Computed values

At the r2SCAN+rVV10 level, In₄S₃ [Pnnm, #58] shows an elastic constant (C11) of 71.0 GPa, an elastic constant (C12) of 21.7 GPa, an elastic constant (C13) of 21.8 GPa, an elastic constant (C22) of 43.0 GPa, an elastic constant (C23) of 29.3 GPa and an elastic constant (C33) of 74.8 GPa.
According to r2SCAN with spin–orbit coupling, CsRbK2V2O7 [C2/m] has a valence spin splitting of 0.00 meV, a valence spin splitting coefficient α of 0.00 eV Å, a conduction spin splitting of 0.00 meV and a conduction spin splitting coefficient α of 0.00 eV Å.
According to DFT (r2SCAN), SnAuPd₁₄ [Amm2, #38] has a nearest neighbours (Pd–Au) of 2.77 Å, a nearest neighbours (Pd–Pd) of 2.77 Å and a nearest neighbours (Pd–Sn) of 2.78 Å.
According to DFT (r2SCAN), PtIrY₂Si₄ [Amm2, #38] has a nearest neighbours (Ir–Si) of 2.34 Å, a nearest neighbours (Pt–Si) of 2.35 Å, a nearest neighbours (Y–Si) of 3.09 Å and a nearest neighbours (Y–Pt) of 3.15 Å.
According to DFT (r2SCAN), CaAlO₄B [Ccc2, #37] has a mean Bader charge (Ca) of 1.65 e, a mean Bader charge (Al) of 2.57 e, a mean Bader charge (B) of 2.42 e and a mean Bader charge (O) of -1.66 e.
At the r2SCAN+U level, TcCe₇Br₁₂ [R-3, #148] shows a field gradient Vzz (Tc) of -0.16 ×10²¹ V/m², a field gradient's asymmetry (Tc) of 0.23, a quadrupole coupling size (Tc) of 0.488 MHz and a highest NQR line (Tc) of 0.081 MHz.
According to hybrid DFT (HSE06), RhTlRbCl₆ [P312, #149] has a computed least direct gap of 0.92 eV.
According to DFT (r2SCAN), Ca₄SrBa [P2/m, #10] has a resistivity times mean free path along worst axis of 83.2 ×10⁻¹⁶ Ω m².
At the r2SCAN+rVV10 level, C₃₆H₂₈N₂NiO₂ [P-1, #2] shows a mean electron effective mass of 6.10 m_e.
According to DFT (r2SCAN), Pd₅Zr₄Sc [P4/mmm, #123] has a nearest neighbours (Sc–Pd) of 2.83 Å and a nearest neighbours (Zr–Pd) of 2.88 Å.
According to r2SCAN+U, Co₈Sr₈O₂₃ [Fmm2, #42] has a states at the Fermi level of 0.087 per eV per atom.
At the DFT (r2SCAN) level, AlGaAc₂O₆ [Fm-3m, #225] shows a mean Bader charge (Ga) of 2.00 e, a mean Bader charge (Al) of 2.59 e, a mean Bader charge (Ac) of 2.28 e and a mean Bader charge (O) of -1.52 e.